Simulation summary

| Crystal | Symmetry | Method | Lowest q = 0 optical phonon frequency ν_opt (minus sign if imaginary) [cm-1] |
|---|---|---|---|
| ZnHgMg2S4 | P3m1, #156 | PBEsol | 29.16 |